Simulation summary

EAM (force field) run on PtNi3 (R-3m) finished: polycrystalline longitudinal sound velocity = 4.757 km s⁻¹, isotropic aggregate VS = 2.283 km s⁻¹, Debye characteristic temperature from elastic data = 339.0 K
PBEsol run on Cr3Co (Cmcm) (remark: doubtful) finished: polycrystalline longitudinal sound velocity = 7.134 km s⁻¹, isotropic aggregate VS = 3.910 km s⁻¹, Debye characteristic temperature from elastic data = 581.7 K
PBEsol run on Ba2Mn2CoNiP4 (C222) finished: polycrystalline longitudinal sound velocity = 5.487 km s⁻¹, isotropic aggregate VS = 3.225 km s⁻¹, Debye characteristic temperature from elastic data = 410.4 K
HSE06 run on Y2Ni2AlGa3 (Cm) finished: polycrystalline longitudinal sound velocity = 5.223 km s⁻¹, isotropic aggregate VS = 2.993 km s⁻¹, Debye characteristic temperature from elastic data = 382.6 K
PET-MAD-S 1.6 (machine-learned potential) run on half-Heusler TaIrGe finished: polycrystalline longitudinal sound velocity = 4.628 km s⁻¹, isotropic aggregate VS = 2.396 km s⁻¹, Debye characteristic temperature from elastic data = 304.9 K
r2SCAN+rVV10 run on W2Sn2TeS7 (P1) finished: polycrystalline longitudinal sound velocity = 2.986 km s⁻¹, isotropic aggregate VS = 1.545 km s⁻¹, Debye characteristic temperature from elastic data = 183.5 K
PBEsol run on ordered Sn0.5Si0.25Ge0.25N (Cm) finished: polycrystalline longitudinal sound velocity = 6.209 km s⁻¹, isotropic aggregate VS = 3.739 km s⁻¹, Debye characteristic temperature from elastic data = 521.5 K
PBEsol run on Fr3Y2LuS6 (C2/m) finished: polycrystalline longitudinal sound velocity = 3.748 km s⁻¹, isotropic aggregate VS = 2.169 km s⁻¹, Debye characteristic temperature from elastic data = 235.3 K
PBEsol run on K2TeI3Br (Fmm2) finished: polycrystalline longitudinal sound velocity = 2.041 km s⁻¹, isotropic aggregate VS = 1.125 km s⁻¹, Debye characteristic temperature from elastic data = 108.3 K
MACE-MPA-0 (machine-learned potential) run on In3AlGa2Sb6 (P31m) finished: polycrystalline longitudinal sound velocity = 3.739 km s⁻¹, isotropic aggregate VS = 2.025 km s⁻¹, Debye characteristic temperature from elastic data = 209.9 K
PET-OMAD-S (machine-learned potential) run on NbRu2Zn (Immm) finished: polycrystalline longitudinal sound velocity = 5.685 km s⁻¹, isotropic aggregate VS = 2.904 km s⁻¹, Debye characteristic temperature from elastic data = 399.5 K
PET-MAD-S 1.6 (machine-learned potential) run on ordered Al0.75Ga0.25Sb0.5As0.5 (Cmm2) finished: polycrystalline longitudinal sound velocity = 4.854 km s⁻¹, isotropic aggregate VS = 2.768 km s⁻¹, Debye characteristic temperature from elastic data = 309.0 K
r2SCAN run on zincblende magnesium selenide finished: polycrystalline longitudinal sound velocity = 4.765 km s⁻¹, isotropic aggregate VS = 2.341 km s⁻¹, Debye characteristic temperature from elastic data = 263.6 K
PET-OMAD-S (machine-learned potential) run on Ga2In2B2AsSb5 (Pmm2) finished: polycrystalline longitudinal sound velocity = 4.138 km s⁻¹, isotropic aggregate VS = 2.277 km s⁻¹, Debye characteristic temperature from elastic data = 257.6 K
BLYP run on CuAgZnBr4 (P222) finished: polycrystalline longitudinal sound velocity = 2.623 km s⁻¹, isotropic aggregate VS = 1.175 km s⁻¹, Debye characteristic temperature from elastic data = 127.0 K
PBEsol run on CaCu3Si2Ge2O12 (C2/m) finished: polycrystalline longitudinal sound velocity = 8.637 km s⁻¹, isotropic aggregate VS = 5.021 km s⁻¹, Debye characteristic temperature from elastic data = 800.1 K